Simulation summary

* Cu8In6O16RhSn [P-1]: r2SCAN formation energy -1.23 eV per atom
* zinc hafnium oxide (ZnHfO3) [Pca21]: r2SCAN formation energy -2.87 eV per atom